DFT results

B2 RuGa (Pm-3m, cubic), -0.75% biaxial strain in the (001) plane by DFT-PBEsol => frequency of the lowest Γ-point optical mode (negative values denote imaginary frequencies) 225.5 cm^-1
Ti5WC2 (Pm) by PET-OMat-S (machine-learned potential) => frequency of the lowest Γ-point optical mode (negative values denote imaginary frequencies) 91.52 cm^-1
tetragonal In4MnPd5 (P4/mmm, tetragonal) by DFT-PBEsol (remark: not the ground state) => frequency of the lowest Γ-point optical mode (negative values denote imaginary frequencies) 47.92 cm^-1
monoclinic Cu2C2N2SeS (Pm, monoclinic) by PET-MAD-S 1.6 (machine-learned potential) => frequency of the lowest Γ-point optical mode (negative values denote imaginary frequencies) 52.01 cm^-1
Sc4SeS2 (R-3m) by SevenNet-0 (machine-learned potential) => frequency of the lowest Γ-point optical mode (negative values denote imaginary frequencies) 72.56 cm^-1
Cu2AlInO4 (R-3m) by SevenNet-l3i5 (machine-learned potential) => frequency of the lowest Γ-point optical mode (negative values denote imaginary frequencies) 30.00 cm^-1
cubic Mg2Si (Fm-3m, cubic), +2.4% uniaxial strain along [111], other dimensions held by DFT (r2SCAN) => frequency of the lowest Γ-point optical mode (negative values denote imaginary frequencies) 254.6 cm^-1
tetragonal Ca2IrO4 (I4/mmm, tetragonal) by BEEF-vdW => frequency of the lowest Γ-point optical mode (negative values denote imaginary frequencies) -124.3 cm^-1
monoclinic GdAg2Zn (C2/c, monoclinic) by PET-OMat-S (machine-learned potential) => frequency of the lowest Γ-point optical mode (negative values denote imaginary frequencies) 32.32 cm^-1
rhombohedral La3Fe2Co6Ni (R-3m, rhombohedral) by PET-OMat-S (machine-learned potential) => frequency of the lowest Γ-point optical mode (negative values denote imaginary frequencies) 52.70 cm^-1
monoclinic Sn3PtS2Se6 (P2/m, monoclinic) by MACE-MPA-0+D3(BJ) (machine-learned potential) => frequency of the lowest Γ-point optical mode (negative values denote imaginary frequencies) 23.60 cm^-1
Ga3InN2As2 (Pm) by MACE-MPA-0 (machine-learned potential) => frequency of the lowest Γ-point optical mode (negative values denote imaginary frequencies) 64.07 cm^-1
YTlSeTe (P-6m2) by PET-OMat-S (machine-learned potential) => frequency of the lowest Γ-point optical mode (negative values denote imaginary frequencies) 30.79 cm^-1
tetragonal SrMnCdP (P4/nmm, tetragonal) by PET-OMat-S (machine-learned potential) => frequency of the lowest Γ-point optical mode (negative values denote imaginary frequencies) -41.05 cm^-1
hexagonal VScO3 (P63/mmc, hexagonal) by MACE-MPA-0 (machine-learned potential) => frequency of the lowest Γ-point optical mode (negative values denote imaginary frequencies) 79.01 cm^-1
monoclinic Zr2CoPtSi2 (C2/m, monoclinic) by PET-OMat-S (machine-learned potential) => frequency of the lowest Γ-point optical mode (negative values denote imaginary frequencies) 119.2 cm^-1
orthorhombic ZrNiSi3 (Cmmm, orthorhombic) by PET-OMat-S (machine-learned potential) => frequency of the lowest Γ-point optical mode (negative values denote imaginary frequencies) 69.72 cm^-1
LiLa2AgO2Se2 (P-4m2) by MACE-MPA-0 (machine-learned potential) => frequency of the lowest Γ-point optical mode (negative values denote imaginary frequencies) 52.34 cm^-1
cubic SrCu3Ge4O12 (Im-3, cubic) by MACE-MPA-0 (machine-learned potential) => frequency of the lowest Γ-point optical mode (negative values denote imaginary frequencies) 128.5 cm^-1
trigonal Cd6TeS5 (P31m, trigonal) by Stillinger-Weber (force field) => frequency of the lowest Γ-point optical mode (negative values denote imaginary frequencies) 84.53 cm^-1
monoclinic PtAgRu6 (P2/m, monoclinic) by hybrid DFT (HSE06) => frequency of the lowest Γ-point optical mode (negative values denote imaginary frequencies) 67.35 cm^-1
cubic SrGeCl6 (Fm-3m, cubic) by PBEsol+D3(BJ)-ATM => frequency of the lowest Γ-point optical mode (negative values denote imaginary frequencies) -57.79 cm^-1, orientationally averaged electronic relative permittivity εr,∞ 2.850, mean long-wavelength refractive index 1.688, linear birefringence (e-ray index minus o-ray index) 0.000
monoclinic Sc3Au2Al4 (C2/m, monoclinic) by SevenNet-0 (machine-learned potential) => frequency of the lowest Γ-point optical mode (negative values denote imaginary frequencies) -44.74 cm^-1
monoclinic Pd3Mn7 (C2/m, monoclinic) by PET-OMat-S (machine-learned potential) => frequency of the lowest Γ-point optical mode (negative values denote imaginary frequencies) 53.05 cm^-1